DFT results

When SrAu4Te (F-43m) is calculated with r2SCAN, the spectral reflectance R(λ) at 450 nm is 52 %, the spectral reflectance R(λ) at 550 nm is 56 %, the spectral reflectance R(λ) at 633 nm is 56 % and the spectral reflectance R(λ) at 650 nm is 57 %.

We ran r2SCAN on Sc3PtC4 (Immm) and found that its spectral reflectance R(λ) at 450 nm is 38 %, its spectral reflectance R(λ) at 550 nm is 44 %, its spectral reflectance R(λ) at 633 nm is 40 % and its spectral reflectance R(λ) at 650 nm is 40 %.

When Sc3Zr2 (C2/c) is calculated with r2SCAN, the spectral reflectance R(λ) at 450 nm is 59 %, the spectral reflectance R(λ) at 550 nm is 57 %, the spectral reflectance R(λ) at 633 nm is 57 % and the spectral reflectance R(λ) at 650 nm is 56 %.

When Mg2Ir2B (Immm) is calculated with r2SCAN, the spectral reflectance R(λ) at 450 nm is 31 %, the spectral reflectance R(λ) at 550 nm is 34 %, the spectral reflectance R(λ) at 633 nm is 38 % and the spectral reflectance R(λ) at 650 nm is 39 %.